Simulation summary

Calculations on the bond scission of adsorbed CH₃C(CH₂)CH₃ that gives CH₃C(CH)CH₃* and H* on ruthenium (101̄1) with harmonic transition-state theory on RPBE//rev-vdW-DF2 yield a log10 k_f(200 °C) in s⁻¹ of 10.4, a log10 k_f(300 °C) in s⁻¹ of 10.9, a log10 k_f(400 °C) in s⁻¹ of 11.3, a log10 of the backward rate constant in site⁻¹ s⁻¹ at 300 °C and unit coverages of 6.8 and a log10 of the reactive sticking coefficient at 300 °C of -3.4. Calculations on the reaction RuCl4* → RuCl3* + Cl* on Al-terminated RuAl(100) with harmonic transition-state theory on optB88-vdW//rev-vdW-DF2 (remark: the same calculation in rev-vdW-DF2 missed its lab check on barriers) yield a log10 k_f(200 °C) in s⁻¹ of 8.2, a log10 k_f(300 °C) in s⁻¹ of 9.1, a log10 k_f(400 °C) in s⁻¹ of 9.7 and a log10 of the reactive sticking coefficient at 300 °C of 0.0. Calculations on the CH₃NH₂* fragmentation step giving CH₃* + NH₂* on an Mo(111) slab with harmonic transition-state theory on r2SCAN+rVV10//rev-vdW-DF2 (remark: the same calculation in rev-vdW-DF2 missed its lab check on barriers) yield a log10 k_f(200 °C) in s⁻¹ of -2.6, a log10 k_f(300 °C) in s⁻¹ of 0.1, a log10 k_f(400 °C) in s⁻¹ of 2.0, a log10 of the backward rate constant in site⁻¹ s⁻¹ at 300 °C and unit coverages of -11.0 and a log10 of the reactive sticking coefficient at 300 °C of -4.4. With harmonic transition-state theory on r2SCAN+rVV10//rev-vdW-DF2, we obtain for the bond scission of adsorbed NBN that gives BN* and N* on rhodium (111) (remark: the same calculation in rev-vdW-DF2 missed its lab check on barriers; the slab's lower magnetic state isn't used) a log10 k_f(200 °C) in s⁻¹ of 1.2, a log10 k_f(300 °C) in s⁻¹ of 3.2, a log10 k_f(400 °C) in s⁻¹ of 4.7 and a log10 of the backward rate constant in site⁻¹ s⁻¹ at 300 °C and unit coverages of 0.0. With harmonic transition-state theory on rev-vdW-DF2, we obtain for the reaction CH3CH2CH2CH3* → CH3CH2CH2CH2* + H* on Al/Rh-terminated RhAl(110) (remark: this method missed its lab check on barriers) a log10 k_f(200 °C) in s⁻¹ of 4.4, a log10 k_f(300 °C) in s⁻¹ of 5.8, a log10 k_f(400 °C) in s⁻¹ of 6.8, a log10 of the backward rate constant in site⁻¹ s⁻¹ at 300 °C and unit coverages of 8.0 and a log10 of the reactive sticking coefficient at 300 °C of -5.8. With harmonic transition-state theory on RPBE//rev-vdW-DF2, we obtain for the formation of Ti(N(CH₃)₂)2Cl* and AlH(CH₃)₂Cl* from Ti(N(CH₃)₂)2Cl₂* and AlH(CH₃)₂* on the Al termination of γ-TiAl(110) (remark: the saddle is only one stage's, and another may be higher; DFT didn't follow the whole path) a log10(k_f/s⁻¹) at 200 °C, per site at unit coverages of 5.5, a log10(k_f/s⁻¹) at 300 °C, per site at unit coverages of 6.9 and a log10(k_f/s⁻¹) at 400 °C, per site at unit coverages of 8.0. Calculations on the surface reaction CH₂C(O)CHCHCHCH* + O* ⟶ CHCHCHCHC(CH)O* + OH* on the Ir(211) slab with harmonic transition-state theory on optB88-vdW//rev-vdW-DF2 (remark: the same calculation in rev-vdW-DF2 missed its lab check on barriers; a much lower path may exist) yield a log10(k_f/s⁻¹) at 200 °C, per site at unit coverages of -6.0, a log10(k_f/s⁻¹) at 300 °C, per site at unit coverages of -2.6, a log10(k_f/s⁻¹) at 400 °C, per site at unit coverages of -0.2 and a log10 of the backward rate constant in site⁻¹ s⁻¹ at 300 °C and unit coverages of -2.0. With harmonic transition-state theory on rev-vdW-DF2, we obtain for the reaction Ti(C2H5)I3* → Ti(C2H4)I3* + H* on Al-terminated Al3Ti(110) (remark: this method missed its lab check on barriers; further bonds break past the saddle) a log10 k_f(200 °C) in s⁻¹ of 4.7, a log10 k_f(300 °C) in s⁻¹ of 6.2, a log10 k_f(400 °C) in s⁻¹ of 7.3 and a log10 of the backward rate constant in site⁻¹ s⁻¹ at 300 °C and unit coverages of 8.7.